According to r2SCAN+rVV10, a neutral Zr vacancy in Zr3TeCl7 (P3m1) (Zr-rich) has a formation energy of 2.29 eV.
According to DFT (PBEsol), a neutral O vacancy (VO) in Bi₆SbO₁₂ (No. 148) (under oxygen-rich conditions) has a formation energy of 0.10 eV.
According to DFT-LDA, a neutral Pd vacancy in B2 PdBe (Pm-3m) (Pd-rich) has a formation energy of 2.20 eV.
At the HSE06 hybrid DFT level, a neutral O vacancy (VO) in CdSb₂O₆ (No. 162) (under oxygen-rich conditions) shows a formation energy of 3.62 eV.
According to r2SCAN meta-GGA, a neutral Fe vacancy (VFe) in Ba₂Fe₂OS₂F₂ (No. 139) (under iron-rich conditions) has a formation energy of 0.40 eV.
According to r2SCAN meta-GGA, a neutral Si vacancy (VSi) in RbBiSiS₄ (No. 14) (under silicon-rich conditions) has a formation energy of 3.65 eV.
At the r2SCAN meta-GGA level, a neutral Ca vacancy (VCa) in NaCaPt₂Ge (No. 9) (under calcium-rich conditions) shows a formation energy of 3.41 eV.
According to r2SCAN+rVV10, a neutral Te vacancy (VTe) in YInTe₃ (No. 40) (under tellurium-rich conditions) has a formation energy of 2.05 eV.
At the r2SCANh level, a neutral O vacancy (VO) in Li₂Mn₃Si₃O₁₀ (No. 15) (under oxygen-rich conditions) shows a formation energy of 5.60 eV.
At the r2SCAN meta-GGA level, a neutral O vacancy (VO) in InB₃O₆ (No. 5) (under oxygen-rich conditions) shows a formation energy of 5.35 eV.
According to r2SCAN meta-GGA, a neutral N vacancy (VN) in Mg₃AlMo₄N₈ (No. 194) (under nitrogen-rich conditions) has a formation energy of 1.99 eV.
According to r2SCAN+rVV10, a neutral Te vacancy (VTe) in Ag₂HgGeTeSe₃ (No. 8) (under tellurium-rich conditions) has a formation energy of 1.41 eV.
At the r2SCAN meta-GGA level, a neutral O vacancy (VO) in rhombohedral barium titanium oxide (No. 160) (under oxygen-rich conditions) shows a formation energy of 5.71 eV.
According to r2SCAN meta-GGA, a neutral Pd vacancy (VPd) in ScPdZn (No. 63) (under palladium-rich conditions) has a formation energy of 2.42 eV.
At the r2SCAN meta-GGA level, a neutral Fe vacancy (VFe) in FeNiPt₆ (No. 123) (under iron-rich conditions) shows a formation energy of 1.49 eV.
At the r2SCAN meta-GGA level, a neutral Se vacancy in Nb3AsSe3 (P63/m) (Se-rich) shows a formation energy of 3.72 eV.
According to r2SCAN+rVV10, a neutral Ga vacancy in HgGa4Sb4Te (Cm) (Ga-rich) has a formation energy of 1.76 eV.
At the r2SCAN meta-GGA level, a neutral O vacancy (VO) in Na₃CdRh₈O₁₆ (No. 6) (under oxygen-rich conditions) shows a formation energy of 2.67 eV.
According to r2SCAN+U, a neutral O vacancy (Vac_O) in Ca₂VO₃ (No. 164) (under oxygen-rich conditions) has a formation energy of 6.66 eV.
According to r2SCAN meta-GGA, a neutral Pt vacancy (VPt) in RuPt₇ (No. 225) (under platinum-rich conditions) has a formation energy of 0.50 eV.
According to r2SCAN meta-GGA, a neutral C vacancy in Hf2Al3C4 (P63/mmc) (C-rich) has a formation energy of 2.46 eV.
According to r2SCAN meta-GGA, a neutral Bi vacancy in BiZrO4 (P-1) (Bi-rich) has a formation energy of 6.81 eV.
At the r2SCAN meta-GGA level, a neutral Cu vacancy (VCu) in CuCd₂GaTe₄ (No. 82) (under copper-rich conditions) shows a formation energy of 0.39 eV.
At the r2SCAN meta-GGA level, a neutral Mg vacancy (VMg) in Mg₁₄Ag₁₃ (No. 221) (under magnesium-rich conditions) shows a formation energy of 0.41 eV.